Simulation summary

HSE run on trigonal TaCrGaC (tantalum chromium gallium carbide) in P-3m1, No. 164, (11-20) slab, 6.0 Å film (remark: doubtful: it includes the strain energy of another functional's geometry) finished: surface energy per unit area = 1.6 J/m^2
r2SCAN+D3(BJ)-ATM run on CaTa2O6 in C2/m, (010) surface, 7.6 Å film finished: surface energy per unit area = 1.2 J/m^2
GGA-PBEsol run on rhombohedral IrRh2NiAl4 intermetallic in R-3m, No. 166, (10-10) slab, 3.6 Å film finished: surface energy per unit area = 2.3 J/m^2
GGA-PBEsol run on tetragonal Zn7Al intermetallic in I4/mmm, No. 139, (100) slab, 5.8 Å film finished: surface energy per unit area = 1.1 J/m^2
rev-vdW-DF2 run on tetragonal SrCu4Sn2 intermetallic in I4/mcm, No. 140, (101) slab, 8.4 Å film (remark: doubtful: it includes the strain energy of another functional's geometry) finished: surface energy per unit area = 0.9 J/m^2
GGA-PBEsol run on orthorhombic ZrTiSi2 (zirconium titanium silicide) in Pmn21, No. 31, (100) slab, 5.6 Å film finished: surface energy per unit area = 2.1 J/m^2
PET-OMAD-S (machine-learned potential) run on monoclinic Ba6PtS5 (barium platinum sulfide) in C2/m, No. 12, (010) slab, 20.1 Å film finished: surface energy per unit area = 0.7 J/m^2
DFT-LDA run on monoclinic Ba4SbBr5 in C2/m, No. 12, (110) slab, 9.5 Å film (remark: doubtful: it includes the strain energy of another functional's geometry) finished: surface energy per unit area = 0.3 J/m^2